Calculated properties

Task: estimate the Boltzmann equation in r2SCAN, with Ga's mass set to 12 result for BeGaBO4 (I-4, #82) (temperature: 300, mass of: Ga, mass: 12.0).
Answer: off-diagonal share of the phonon thermal conductivity at 300 K from r2SCAN Boltzmann transport with one atomic species assigned a different mass 0.18 %, four-phonon scattering fraction for heat-carrying modes at 300 K from the Boltzmann transport equation with r2SCAN and an altered atomic mass for one element 1.8 %, mean free path Λ_50 at which the normalized cumulative κ_lat reaches 0.5 (r²SCAN BTE, one element's mass modified, T = 300 K) 134.9 nm, a-axis lattice thermal conductivity κ_lat at 300 K with mass substitution on one element (r2SCAN, phonon BTE) 83.70 W/(m·K), κ_L along b at 300 K (r2SCAN, phonon BTE, modified mass for one element) 83.70 W/(m·K) and c-axis lattice thermal conductivity at 300 K from the Boltzmann transport equation in r2SCAN with the atomic mass of one element altered 81.86 W/(m·K)

Q: What does Boltzmann equation in r2SCAN, with Zn's mass set to 24.3 give for cubic spinel Zn2GeO4 (Fd-3m, #227) (temperature: 300, mass of: Zn, mass: 24.3)?
A: The off-diagonal share of the phonon thermal conductivity at 300 K from r2SCAN Boltzmann transport with one atomic species assigned a different mass is 5.34 %, the four-phonon scattering fraction for heat-carrying modes at 300 K from the Boltzmann transport equation with r2SCAN and an altered atomic mass for one element is 5.9 %, the mean free path Λ_50 at which the normalized cumulative κ_lat reaches 0.5 (r²SCAN BTE, one element's mass modified, T = 300 K) is 54.5 nm, the a-axis lattice thermal conductivity κ_lat at 300 K with mass substitution on one element (r2SCAN, phonon BTE) is 14.50 W/(m·K), the κ_L along b at 300 K (r2SCAN, phonon BTE, modified mass for one element) is 14.50 W/(m·K) and the c-axis lattice thermal conductivity at 300 K from the Boltzmann transport equation in r2SCAN with the atomic mass of one element altered is 14.50 W/(m·K).

Q: What does Boltzmann equation in r2SCAN, with S's mass set to 16 give for zinc-blende ZnS (F-43m) (temperature: 300, grain: 20, mass of: S, mass: 16.0)?
A: The off-diagonal share of the phonon thermal conductivity at 300 K from r2SCAN Boltzmann transport with one atomic species assigned a different mass is 1.00 %, the four-phonon scattering fraction for heat-carrying modes at 300 K from the Boltzmann transport equation with r2SCAN and an altered atomic mass for one element is 17.0 %, the mean free path Λ_50 at which the normalized cumulative κ_lat reaches 0.5 (r²SCAN BTE, one element's mass modified, T = 300 K) is 347.1 nm, the a-axis lattice thermal conductivity κ_lat at 300 K with mass substitution on one element (r2SCAN, phonon BTE) is 40.50 W/(m·K), the κ_L along b at 300 K (r2SCAN, phonon BTE, modified mass for one element) is 40.50 W/(m·K) and the c-axis lattice thermal conductivity at 300 K from the Boltzmann transport equation in r2SCAN with the atomic mass of one element altered is 40.50 W/(m·K).

Task: estimate the Boltzmann equation in r2SCAN, with Ta's mass set to 92.9 result for CaTa2O4 (Pbcm, #57) (temperature: 300, mass of: Ta, mass: 92.9).
Answer: off-diagonal share of the phonon thermal conductivity at 300 K from r2SCAN Boltzmann transport with one atomic species assigned a different mass 1.29 %, four-phonon scattering fraction for heat-carrying modes at 300 K from the Boltzmann transport equation with r2SCAN and an altered atomic mass for one element 2.9 %, mean free path Λ_50 at which the normalized cumulative κ_lat reaches 0.5 (r²SCAN BTE, one element's mass modified, T = 300 K) 67.2 nm, a-axis lattice thermal conductivity κ_lat at 300 K with mass substitution on one element (r2SCAN, phonon BTE) 37.19 W/(m·K), κ_L along b at 300 K (r2SCAN, phonon BTE, modified mass for one element) 11.58 W/(m·K) and c-axis lattice thermal conductivity at 300 K from the Boltzmann transport equation in r2SCAN with the atomic mass of one element altered 33.40 W/(m·K)

Q: What does Boltzmann equation in r2SCAN+rVV10, with Zn's mass set to 24.3 give for ZnSnN2 (P-4m2) (temperature: 300, mass of: Zn, mass: 24.3)?
A: The off-diagonal share of the phonon thermal conductivity at 300 K from r2SCAN Boltzmann transport with one atomic species assigned a different mass is 0.15 %, the four-phonon scattering fraction for heat-carrying modes at 300 K from the Boltzmann transport equation with r2SCAN and an altered atomic mass for one element is 4.3 %, the mean free path Λ_50 at which the normalized cumulative κ_lat reaches 0.5 (r²SCAN BTE, one element's mass modified, T = 300 K) is 252.2 nm, the a-axis lattice thermal conductivity κ_lat at 300 K with mass substitution on one element (r2SCAN, phonon BTE) is 87.67 W/(m·K), the κ_L along b at 300 K (r2SCAN, phonon BTE, modified mass for one element) is 87.67 W/(m·K) and the c-axis lattice thermal conductivity at 300 K from the Boltzmann transport equation in r2SCAN with the atomic mass of one element altered is 63.49 W/(m·K).

Task: estimate the Boltzmann equation in r2SCAN, with La's mass set to 300 result for LaIr4Ge3P9 (R3, #146) (temperature: 300, mass of: La, mass: 300.0).
Answer: off-diagonal share of the phonon thermal conductivity at 300 K from r2SCAN Boltzmann transport with one atomic species assigned a different mass 0.89 %, four-phonon scattering fraction for heat-carrying modes at 300 K from the Boltzmann transport equation with r2SCAN and an altered atomic mass for one element 2.5 %, mean free path Λ_50 at which the normalized cumulative κ_lat reaches 0.5 (r²SCAN BTE, one element's mass modified, T = 300 K) 85.4 nm, a-axis lattice thermal conductivity κ_lat at 300 K with mass substitution on one element (r2SCAN, phonon BTE) 12.01 W/(m·K), κ_L along b at 300 K (r2SCAN, phonon BTE, modified mass for one element) 12.01 W/(m·K) and c-axis lattice thermal conductivity at 300 K from the Boltzmann transport equation in r2SCAN with the atomic mass of one element altered 12.76 W/(m·K)

Q: What does Boltzmann equation in r2SCAN+rVV10, with Ge's mass set to 28.1 give for Al3SnGeSb3 (R3m, #160) (temperature: 300, mass of: Ge, mass: 28.1)?
A: The off-diagonal share of the phonon thermal conductivity at 300 K from r2SCAN Boltzmann transport with one atomic species assigned a different mass is 0.52 %, the four-phonon scattering fraction for heat-carrying modes at 300 K from the Boltzmann transport equation with r2SCAN and an altered atomic mass for one element is 21.4 %, the mean free path Λ_50 at which the normalized cumulative κ_lat reaches 0.5 (r²SCAN BTE, one element's mass modified, T = 300 K) is 341.1 nm, the a-axis lattice thermal conductivity κ_lat at 300 K with mass substitution on one element (r2SCAN, phonon BTE) is 46.93 W/(m·K), the κ_L along b at 300 K (r2SCAN, phonon BTE, modified mass for one element) is 46.93 W/(m·K) and the c-axis lattice thermal conductivity at 300 K from the Boltzmann transport equation in r2SCAN with the atomic mass of one element altered is 36.62 W/(m·K).

Task: estimate the Boltzmann equation in r2SCAN, with Sc's mass set to 27 result for ScWO4 (C2/m, #12) (temperature: 300, mass of: Sc, mass: 27.0).
Answer: off-diagonal share of the phonon thermal conductivity at 300 K from r2SCAN Boltzmann transport with one atomic species assigned a different mass 3.72 %, four-phonon scattering fraction for heat-carrying modes at 300 K from the Boltzmann transport equation with r2SCAN and an altered atomic mass for one element 4.3 %, mean free path Λ_50 at which the normalized cumulative κ_lat reaches 0.5 (r²SCAN BTE, one element's mass modified, T = 300 K) 33.9 nm, a-axis lattice thermal conductivity κ_lat at 300 K with mass substitution on one element (r2SCAN, phonon BTE) 11.53 W/(m·K), κ_L along b at 300 K (r2SCAN, phonon BTE, modified mass for one element) 23.37 W/(m·K) and c-axis lattice thermal conductivity at 300 K from the Boltzmann transport equation in r2SCAN with the atomic mass of one element altered 10.71 W/(m·K)

Task: estimate the Boltzmann equation in r2SCAN, with La's mass set to 50 result for BaLaAlGeO6 (F-43m, #216) (temperature: 300, mass of: La, mass: 50.0).
Answer: off-diagonal share of the phonon thermal conductivity at 300 K from r2SCAN Boltzmann transport with one atomic species assigned a different mass 14.32 %, four-phonon scattering fraction for heat-carrying modes at 300 K from the Boltzmann transport equation with r2SCAN and an altered atomic mass for one element 25.5 %, mean free path Λ_50 at which the normalized cumulative κ_lat reaches 0.5 (r²SCAN BTE, one element's mass modified, T = 300 K) 5.7 nm, a-axis lattice thermal conductivity κ_lat at 300 K with mass substitution on one element (r2SCAN, phonon BTE) 4.15 W/(m·K), κ_L along b at 300 K (r2SCAN, phonon BTE, modified mass for one element) 4.15 W/(m·K) and c-axis lattice thermal conductivity at 300 K from the Boltzmann transport equation in r2SCAN with the atomic mass of one element altered 4.15 W/(m·K)

Q: What does Boltzmann equation in r2SCAN, with Sn's mass set to 178.5 give for Pt3SnO8 (P2/m, #10) (temperature: 300, mass of: Sn, mass: 178.5)?
A: The off-diagonal share of the phonon thermal conductivity at 300 K from r2SCAN Boltzmann transport with one atomic species assigned a different mass is 0.26 %, the four-phonon scattering fraction for heat-carrying modes at 300 K from the Boltzmann transport equation with r2SCAN and an altered atomic mass for one element is 4.3 %, the mean free path Λ_50 at which the normalized cumulative κ_lat reaches 0.5 (r²SCAN BTE, one element's mass modified, T = 300 K) is 114.2 nm, the a-axis lattice thermal conductivity κ_lat at 300 K with mass substitution on one element (r2SCAN, phonon BTE) is 17.31 W/(m·K), the κ_L along b at 300 K (r2SCAN, phonon BTE, modified mass for one element) is 100.36 W/(m·K) and the c-axis lattice thermal conductivity at 300 K from the Boltzmann transport equation in r2SCAN with the atomic mass of one element altered is 37.14 W/(m·K).

Q: What does Boltzmann equation in r2SCAN+rVV10, with Mg's mass set to 112.4 give for Sr2MgBi2 (Cmc21, #36) (temperature: 300, mass of: Mg, mass: 112.4)?
A: The off-diagonal share of the phonon thermal conductivity at 300 K from r2SCAN Boltzmann transport with one atomic species assigned a different mass is 7.50 %, the four-phonon scattering fraction for heat-carrying modes at 300 K from the Boltzmann transport equation with r2SCAN and an altered atomic mass for one element is 7.9 %, the mean free path Λ_50 at which the normalized cumulative κ_lat reaches 0.5 (r²SCAN BTE, one element's mass modified, T = 300 K) is 23.4 nm, the a-axis lattice thermal conductivity κ_lat at 300 K with mass substitution on one element (r2SCAN, phonon BTE) is 1.59 W/(m·K), the κ_L along b at 300 K (r2SCAN, phonon BTE, modified mass for one element) is 0.90 W/(m·K) and the c-axis lattice thermal conductivity at 300 K from the Boltzmann transport equation in r2SCAN with the atomic mass of one element altered is 1.13 W/(m·K).

Q: What does Boltzmann equation in r2SCAN, with O's mass set to 48 give for ZnO (F-43m, #216) (temperature: 300, mass of: O, mass: 48.0)?
A: The off-diagonal share of the phonon thermal conductivity at 300 K from r2SCAN Boltzmann transport with one atomic species assigned a different mass is 0.62 %, the four-phonon scattering fraction for heat-carrying modes at 300 K from the Boltzmann transport equation with r2SCAN and an altered atomic mass for one element is 13.2 %, the mean free path Λ_50 at which the normalized cumulative κ_lat reaches 0.5 (r²SCAN BTE, one element's mass modified, T = 300 K) is 50.9 nm, the a-axis lattice thermal conductivity κ_lat at 300 K with mass substitution on one element (r2SCAN, phonon BTE) is 37.71 W/(m·K), the κ_L along b at 300 K (r2SCAN, phonon BTE, modified mass for one element) is 37.71 W/(m·K) and the c-axis lattice thermal conductivity at 300 K from the Boltzmann transport equation in r2SCAN with the atomic mass of one element altered is 37.71 W/(m·K).

Q: What does Boltzmann equation in r2SCAN, with Tl's mass set to 39.1 give for Tl2Sr2Pb2Mg3Ge4S16 (I-42d, #122) (temperature: 300, mass of: Tl, mass: 39.1)?
A: The off-diagonal share of the phonon thermal conductivity at 300 K from r2SCAN Boltzmann transport with one atomic species assigned a different mass is 52.38 %, the four-phonon scattering fraction for heat-carrying modes at 300 K from the Boltzmann transport equation with r2SCAN and an altered atomic mass for one element is 17.3 %, the mean free path Λ_50 at which the normalized cumulative κ_lat reaches 0.5 (r²SCAN BTE, one element's mass modified, T = 300 K) is 30.9 nm, the a-axis lattice thermal conductivity κ_lat at 300 K with mass substitution on one element (r2SCAN, phonon BTE) is 0.55 W/(m·K), the κ_L along b at 300 K (r2SCAN, phonon BTE, modified mass for one element) is 0.55 W/(m·K) and the c-axis lattice thermal conductivity at 300 K from the Boltzmann transport equation in r2SCAN with the atomic mass of one element altered is 0.50 W/(m·K).

Q: What does Boltzmann equation in r2SCAN, with Se's mass set to 32.1 give for zinc-blende MgSe (temperature: 300, grain: 20, mass of: Se, mass: 32.1)?
A: The off-diagonal share of the phonon thermal conductivity at 300 K from r2SCAN Boltzmann transport with one atomic species assigned a different mass is 0.76 %, the four-phonon scattering fraction for heat-carrying modes at 300 K from the Boltzmann transport equation with r2SCAN and an altered atomic mass for one element is 12.8 %, the mean free path Λ_50 at which the normalized cumulative κ_lat reaches 0.5 (r²SCAN BTE, one element's mass modified, T = 300 K) is 69.1 nm, the a-axis lattice thermal conductivity κ_lat at 300 K with mass substitution on one element (r2SCAN, phonon BTE) is 30.88 W/(m·K), the κ_L along b at 300 K (r2SCAN, phonon BTE, modified mass for one element) is 30.88 W/(m·K) and the c-axis lattice thermal conductivity at 300 K from the Boltzmann transport equation in r2SCAN with the atomic mass of one element altered is 30.88 W/(m·K).

Q: What does Boltzmann equation in r2SCAN+rVV10, with Ni's mass set to 106.4 give for NiGeS (P213, #198) (temperature: 300, mass of: Ni, mass: 106.4)?
A: The off-diagonal share of the phonon thermal conductivity at 300 K from r2SCAN Boltzmann transport with one atomic species assigned a different mass is 1.00 %, the four-phonon scattering fraction for heat-carrying modes at 300 K from the Boltzmann transport equation with r2SCAN and an altered atomic mass for one element is 3.0 %, the mean free path Λ_50 at which the normalized cumulative κ_lat reaches 0.5 (r²SCAN BTE, one element's mass modified, T = 300 K) is 151.2 nm, the a-axis lattice thermal conductivity κ_lat at 300 K with mass substitution on one element (r2SCAN, phonon BTE) is 21.00 W/(m·K), the κ_L along b at 300 K (r2SCAN, phonon BTE, modified mass for one element) is 21.00 W/(m·K) and the c-axis lattice thermal conductivity at 300 K from the Boltzmann transport equation in r2SCAN with the atomic mass of one element altered is 21.00 W/(m·K).

Task: estimate the Boltzmann equation in r2SCAN+rVV10, with W's mass set to 96 result for 2H-WS2 (P63/mmc, #194) (temperature: 300, mass of: W, mass: 96.0).
Answer: off-diagonal share of the phonon thermal conductivity at 300 K from r2SCAN Boltzmann transport with one atomic species assigned a different mass 0.00 %, four-phonon scattering fraction for heat-carrying modes at 300 K from the Boltzmann transport equation with r2SCAN and an altered atomic mass for one element 2.0 %, mean free path Λ_50 at which the normalized cumulative κ_lat reaches 0.5 (r²SCAN BTE, one element's mass modified, T = 300 K) 213.0 nm, a-axis lattice thermal conductivity κ_lat at 300 K with mass substitution on one element (r2SCAN, phonon BTE) 136.11 W/(m·K), κ_L along b at 300 K (r2SCAN, phonon BTE, modified mass for one element) 136.11 W/(m·K) and c-axis lattice thermal conductivity at 300 K from the Boltzmann transport equation in r2SCAN with the atomic mass of one element altered 2.19 W/(m·K)

Q: What does Boltzmann equation in r2SCAN+rVV10, with S's mass set to 79 give for WSeS (P-3m1, #164) (temperature: 300, mass of: S, mass: 79.0)?
A: The off-diagonal share of the phonon thermal conductivity at 300 K from r2SCAN Boltzmann transport with one atomic species assigned a different mass is 0.00 %, the four-phonon scattering fraction for heat-carrying modes at 300 K from the Boltzmann transport equation with r2SCAN and an altered atomic mass for one element is 2.0 %, the mean free path Λ_50 at which the normalized cumulative κ_lat reaches 0.5 (r²SCAN BTE, one element's mass modified, T = 300 K) is 133.2 nm, the a-axis lattice thermal conductivity κ_lat at 300 K with mass substitution on one element (r2SCAN, phonon BTE) is 60.86 W/(m·K), the κ_L along b at 300 K (r2SCAN, phonon BTE, modified mass for one element) is 60.86 W/(m·K) and the c-axis lattice thermal conductivity at 300 K from the Boltzmann transport equation in r2SCAN with the atomic mass of one element altered is 1.45 W/(m·K).

Task: estimate the Boltzmann equation in r2SCAN, with Nb's mass set to 180.9 result for BiTaNb2S6 (P6322, #182) (temperature: 300, mass of: Nb, mass: 180.9).
Answer: off-diagonal share of the phonon thermal conductivity at 300 K from r2SCAN Boltzmann transport with one atomic species assigned a different mass 2.01 %, four-phonon scattering fraction for heat-carrying modes at 300 K from the Boltzmann transport equation with r2SCAN and an altered atomic mass for one element 6.2 %, mean free path Λ_50 at which the normalized cumulative κ_lat reaches 0.5 (r²SCAN BTE, one element's mass modified, T = 300 K) 58.1 nm, a-axis lattice thermal conductivity κ_lat at 300 K with mass substitution on one element (r2SCAN, phonon BTE) 9.90 W/(m·K), κ_L along b at 300 K (r2SCAN, phonon BTE, modified mass for one element) 9.90 W/(m·K) and c-axis lattice thermal conductivity at 300 K from the Boltzmann transport equation in r2SCAN with the atomic mass of one element altered 2.90 W/(m·K)

Task: estimate the Boltzmann equation in r2SCAN, with Ba's mass set to 87.6 result for Ba2AlTaO6 (Fm-3m) (temperature: 300, mass of: Ba, mass: 87.6).
Answer: off-diagonal share of the phonon thermal conductivity at 300 K from r2SCAN Boltzmann transport with one atomic species assigned a different mass 5.12 %, four-phonon scattering fraction for heat-carrying modes at 300 K from the Boltzmann transport equation with r2SCAN and an altered atomic mass for one element 4.0 %, mean free path Λ_50 at which the normalized cumulative κ_lat reaches 0.5 (r²SCAN BTE, one element's mass modified, T = 300 K) 33.6 nm, a-axis lattice thermal conductivity κ_lat at 300 K with mass substitution on one element (r2SCAN, phonon BTE) 7.90 W/(m·K), κ_L along b at 300 K (r2SCAN, phonon BTE, modified mass for one element) 7.90 W/(m·K) and c-axis lattice thermal conductivity at 300 K from the Boltzmann transport equation in r2SCAN with the atomic mass of one element altered 7.90 W/(m·K)

Q: What does Boltzmann equation in r2SCAN, with Ga's mass set to 27 give for CuGaSe2 (P-4m2, #115) (temperature: 300, mass of: Ga, mass: 27.0)?
A: The off-diagonal share of the phonon thermal conductivity at 300 K from r2SCAN Boltzmann transport with one atomic species assigned a different mass is 1.00 %, the four-phonon scattering fraction for heat-carrying modes at 300 K from the Boltzmann transport equation with r2SCAN and an altered atomic mass for one element is 16.0 %, the mean free path Λ_50 at which the normalized cumulative κ_lat reaches 0.5 (r²SCAN BTE, one element's mass modified, T = 300 K) is 94.8 nm, the a-axis lattice thermal conductivity κ_lat at 300 K with mass substitution on one element (r2SCAN, phonon BTE) is 10.61 W/(m·K), the κ_L along b at 300 K (r2SCAN, phonon BTE, modified mass for one element) is 10.61 W/(m·K) and the c-axis lattice thermal conductivity at 300 K from the Boltzmann transport equation in r2SCAN with the atomic mass of one element altered is 7.43 W/(m·K).

Q: What does Boltzmann equation in r2SCAN+rVV10, with Si's mass set to 118.7 give for Sn3Ge4Si (C2, #5) (temperature: 300, mass of: Si, mass: 118.7)?
A: The off-diagonal share of the phonon thermal conductivity at 300 K from r2SCAN Boltzmann transport with one atomic species assigned a different mass is 0.89 %, the four-phonon scattering fraction for heat-carrying modes at 300 K from the Boltzmann transport equation with r2SCAN and an altered atomic mass for one element is 11.2 %, the mean free path Λ_50 at which the normalized cumulative κ_lat reaches 0.5 (r²SCAN BTE, one element's mass modified, T = 300 K) is 442.9 nm, the a-axis lattice thermal conductivity κ_lat at 300 K with mass substitution on one element (r2SCAN, phonon BTE) is 25.94 W/(m·K), the κ_L along b at 300 K (r2SCAN, phonon BTE, modified mass for one element) is 24.60 W/(m·K) and the c-axis lattice thermal conductivity at 300 K from the Boltzmann transport equation in r2SCAN with the atomic mass of one element altered is 25.21 W/(m·K).

Q: What does Boltzmann equation in r2SCAN, with Ga's mass set to 31 give for GaP3N6 (Fdd2, #43) (temperature: 300, mass of: Ga, mass: 31.0)?
A: The off-diagonal share of the phonon thermal conductivity at 300 K from r2SCAN Boltzmann transport with one atomic species assigned a different mass is 2.41 %, the four-phonon scattering fraction for heat-carrying modes at 300 K from the Boltzmann transport equation with r2SCAN and an altered atomic mass for one element is 4.3 %, the mean free path Λ_50 at which the normalized cumulative κ_lat reaches 0.5 (r²SCAN BTE, one element's mass modified, T = 300 K) is 144.1 nm, the a-axis lattice thermal conductivity κ_lat at 300 K with mass substitution on one element (r2SCAN, phonon BTE) is 26.49 W/(m·K), the κ_L along b at 300 K (r2SCAN, phonon BTE, modified mass for one element) is 20.18 W/(m·K) and the c-axis lattice thermal conductivity at 300 K from the Boltzmann transport equation in r2SCAN with the atomic mass of one element altered is 35.40 W/(m·K).

Q: What does Boltzmann equation in r2SCAN, with Zn's mass set to 9 give for ZnBe3Te4 (P-43m, #215) (temperature: 300, mass of: Zn, mass: 9.0)?
A: The off-diagonal share of the phonon thermal conductivity at 300 K from r2SCAN Boltzmann transport with one atomic species assigned a different mass is 1.00 %, the four-phonon scattering fraction for heat-carrying modes at 300 K from the Boltzmann transport equation with r2SCAN and an altered atomic mass for one element is 9.0 %, the mean free path Λ_50 at which the normalized cumulative κ_lat reaches 0.5 (r²SCAN BTE, one element's mass modified, T = 300 K) is 120.8 nm, the a-axis lattice thermal conductivity κ_lat at 300 K with mass substitution on one element (r2SCAN, phonon BTE) is 39.39 W/(m·K), the κ_L along b at 300 K (r2SCAN, phonon BTE, modified mass for one element) is 39.39 W/(m·K) and the c-axis lattice thermal conductivity at 300 K from the Boltzmann transport equation in r2SCAN with the atomic mass of one element altered is 39.39 W/(m·K).

Task: estimate the Boltzmann equation in r2SCAN, with Ga's mass set to 27 result for GaAl4N5 (R3m, #160) (temperature: 300, grain: 20, mass of: Ga, mass: 27.0).
Answer: off-diagonal share of the phonon thermal conductivity at 300 K from r2SCAN Boltzmann transport with one atomic species assigned a different mass 0.00 %, four-phonon scattering fraction for heat-carrying modes at 300 K from the Boltzmann transport equation with r2SCAN and an altered atomic mass for one element 2.0 %, mean free path Λ_50 at which the normalized cumulative κ_lat reaches 0.5 (r²SCAN BTE, one element's mass modified, T = 300 K) 166.2 nm, a-axis lattice thermal conductivity κ_lat at 300 K with mass substitution on one element (r2SCAN, phonon BTE) 246.72 W/(m·K), κ_L along b at 300 K (r2SCAN, phonon BTE, modified mass for one element) 246.72 W/(m·K) and c-axis lattice thermal conductivity at 300 K from the Boltzmann transport equation in r2SCAN with the atomic mass of one element altered 209.16 W/(m·K)

Task: estimate the Boltzmann equation in r2SCAN, with Ca's mass set to 112 result for CaHfO3 (R-3, #148) (temperature: 300, mass of: Ca, mass: 112.0).
Answer: off-diagonal share of the phonon thermal conductivity at 300 K from r2SCAN Boltzmann transport with one atomic species assigned a different mass 2.71 %, four-phonon scattering fraction for heat-carrying modes at 300 K from the Boltzmann transport equation with r2SCAN and an altered atomic mass for one element 4.5 %, mean free path Λ_50 at which the normalized cumulative κ_lat reaches 0.5 (r²SCAN BTE, one element's mass modified, T = 300 K) 103.3 nm, a-axis lattice thermal conductivity κ_lat at 300 K with mass substitution on one element (r2SCAN, phonon BTE) 10.60 W/(m·K), κ_L along b at 300 K (r2SCAN, phonon BTE, modified mass for one element) 10.60 W/(m·K) and c-axis lattice thermal conductivity at 300 K from the Boltzmann transport equation in r2SCAN with the atomic mass of one element altered 8.17 W/(m·K)

Task: estimate the Boltzmann equation in r2SCAN, with As's mass set to 31 result for AcAs (Fm-3m) (temperature: 300, mass of: As, mass: 31.0).
Answer: off-diagonal share of the phonon thermal conductivity at 300 K from r2SCAN Boltzmann transport with one atomic species assigned a different mass 0.00 %, four-phonon scattering fraction for heat-carrying modes at 300 K from the Boltzmann transport equation with r2SCAN and an altered atomic mass for one element 13.0 %, mean free path Λ_50 at which the normalized cumulative κ_lat reaches 0.5 (r²SCAN BTE, one element's mass modified, T = 300 K) 106.5 nm, a-axis lattice thermal conductivity κ_lat at 300 K with mass substitution on one element (r2SCAN, phonon BTE) 11.81 W/(m·K), κ_L along b at 300 K (r2SCAN, phonon BTE, modified mass for one element) 11.81 W/(m·K) and c-axis lattice thermal conductivity at 300 K from the Boltzmann transport equation in r2SCAN with the atomic mass of one element altered 11.81 W/(m·K)

Q: What does Boltzmann equation in r2SCAN, with Na's mass set to 108 give for NaLiBa2B2S6 (P21/c) (temperature: 300, mass of: Na, mass: 108.0)?
A: The off-diagonal share of the phonon thermal conductivity at 300 K from r2SCAN Boltzmann transport with one atomic species assigned a different mass is 33.85 %, the four-phonon scattering fraction for heat-carrying modes at 300 K from the Boltzmann transport equation with r2SCAN and an altered atomic mass for one element is 20.8 %, the mean free path Λ_50 at which the normalized cumulative κ_lat reaches 0.5 (r²SCAN BTE, one element's mass modified, T = 300 K) is 24.7 nm, the a-axis lattice thermal conductivity κ_lat at 300 K with mass substitution on one element (r2SCAN, phonon BTE) is 0.49 W/(m·K), the κ_L along b at 300 K (r2SCAN, phonon BTE, modified mass for one element) is 0.66 W/(m·K) and the c-axis lattice thermal conductivity at 300 K from the Boltzmann transport equation in r2SCAN with the atomic mass of one element altered is 0.57 W/(m·K).

Q: What does Boltzmann equation in r2SCAN, with Cu's mass set to 107.9 give for YCuTe2 (P3m1, #156) (temperature: 300, mass of: Cu, mass: 107.9)?
A: The off-diagonal share of the phonon thermal conductivity at 300 K from r2SCAN Boltzmann transport with one atomic species assigned a different mass is 3.06 %, the four-phonon scattering fraction for heat-carrying modes at 300 K from the Boltzmann transport equation with r2SCAN and an altered atomic mass for one element is 10.4 %, the mean free path Λ_50 at which the normalized cumulative κ_lat reaches 0.5 (r²SCAN BTE, one element's mass modified, T = 300 K) is 66.7 nm, the a-axis lattice thermal conductivity κ_lat at 300 K with mass substitution on one element (r2SCAN, phonon BTE) is 3.12 W/(m·K), the κ_L along b at 300 K (r2SCAN, phonon BTE, modified mass for one element) is 3.12 W/(m·K) and the c-axis lattice thermal conductivity at 300 K from the Boltzmann transport equation in r2SCAN with the atomic mass of one element altered is 2.42 W/(m·K).

Task: estimate the Boltzmann equation in r2SCAN, with Zn's mass set to 24.3 result for Mg3ZnO4 (Pm-3m) (temperature: 300, mass of: Zn, mass: 24.3).
Answer: off-diagonal share of the phonon thermal conductivity at 300 K from r2SCAN Boltzmann transport with one atomic species assigned a different mass 2.42 %, four-phonon scattering fraction for heat-carrying modes at 300 K from the Boltzmann transport equation with r2SCAN and an altered atomic mass for one element 10.3 %, mean free path Λ_50 at which the normalized cumulative κ_lat reaches 0.5 (r²SCAN BTE, one element's mass modified, T = 300 K) 63.0 nm, a-axis lattice thermal conductivity κ_lat at 300 K with mass substitution on one element (r2SCAN, phonon BTE) 39.69 W/(m·K), κ_L along b at 300 K (r2SCAN, phonon BTE, modified mass for one element) 39.69 W/(m·K) and c-axis lattice thermal conductivity at 300 K from the Boltzmann transport equation in r2SCAN with the atomic mass of one element altered 39.69 W/(m·K)

Q: What does Boltzmann equation in r2SCAN, with Ga's mass set to 27 give for GaAl3O6 (R3, #146) (temperature: 300, grain: 20, mass of: Ga, mass: 27.0)?
A: The off-diagonal share of the phonon thermal conductivity at 300 K from r2SCAN Boltzmann transport with one atomic species assigned a different mass is 2.18 %, the four-phonon scattering fraction for heat-carrying modes at 300 K from the Boltzmann transport equation with r2SCAN and an altered atomic mass for one element is 3.1 %, the mean free path Λ_50 at which the normalized cumulative κ_lat reaches 0.5 (r²SCAN BTE, one element's mass modified, T = 300 K) is 49.0 nm, the a-axis lattice thermal conductivity κ_lat at 300 K with mass substitution on one element (r2SCAN, phonon BTE) is 26.16 W/(m·K), the κ_L along b at 300 K (r2SCAN, phonon BTE, modified mass for one element) is 26.16 W/(m·K) and the c-axis lattice thermal conductivity at 300 K from the Boltzmann transport equation in r2SCAN with the atomic mass of one element altered is 27.37 W/(m·K).

Q: What does Boltzmann equation in r2SCAN, with Ga's mass set to 27 give for Be2GaF7 (R-3, #148) (temperature: 300, grain: 20, mass of: Ga, mass: 27.0)?
A: The off-diagonal share of the phonon thermal conductivity at 300 K from r2SCAN Boltzmann transport with one atomic species assigned a different mass is 8.38 %, the four-phonon scattering fraction for heat-carrying modes at 300 K from the Boltzmann transport equation with r2SCAN and an altered atomic mass for one element is 17.1 %, the mean free path Λ_50 at which the normalized cumulative κ_lat reaches 0.5 (r²SCAN BTE, one element's mass modified, T = 300 K) is 6.0 nm, the a-axis lattice thermal conductivity κ_lat at 300 K with mass substitution on one element (r2SCAN, phonon BTE) is 5.20 W/(m·K), the κ_L along b at 300 K (r2SCAN, phonon BTE, modified mass for one element) is 5.20 W/(m·K) and the c-axis lattice thermal conductivity at 300 K from the Boltzmann transport equation in r2SCAN with the atomic mass of one element altered is 4.84 W/(m·K).

Task: estimate the Boltzmann equation in r2SCAN, with Te's mass set to 79 result for CuGaTeS (Cc) (temperature: 300, mass of: Te, mass: 79.0).
Answer: off-diagonal share of the phonon thermal conductivity at 300 K from r2SCAN Boltzmann transport with one atomic species assigned a different mass 1.17 %, four-phonon scattering fraction for heat-carrying modes at 300 K from the Boltzmann transport equation with r2SCAN and an altered atomic mass for one element 9.7 %, mean free path Λ_50 at which the normalized cumulative κ_lat reaches 0.5 (r²SCAN BTE, one element's mass modified, T = 300 K) 219.0 nm, a-axis lattice thermal conductivity κ_lat at 300 K with mass substitution on one element (r2SCAN, phonon BTE) 7.62 W/(m·K), κ_L along b at 300 K (r2SCAN, phonon BTE, modified mass for one element) 6.70 W/(m·K) and c-axis lattice thermal conductivity at 300 K from the Boltzmann transport equation in r2SCAN with the atomic mass of one element altered 8.24 W/(m·K)